Calculated properties

[r2SCAN] Ti10Ga3Sb3 [No. 189]: per-atom electron population of the occupied Sb(5s) states = 1.5, centroid of the occupied Sb 5s PDOS (EF = 0) = -10.63 eV, per-atom electron population of the occupied Sb(5p) states = 3.7, centroid of the occupied Sb 5p PDOS (EF = 0) = -3.99 eV
[r2SCAN] MnIrPtGa [No. 119]: Mn spin moment magnitude (with SOC) = 3.84 μB
[r2SCAN] TbZnB5O10 [No. 14]: heat of formation = -2.73 eV/atom
[r2SCAN+U] RbUV2O8 [No. 164]: average Rb Bader charge = 0.91 e, average U Bader charge = 2.97 e, average V Bader charge = 2.29 e, average O Bader charge = -1.06 e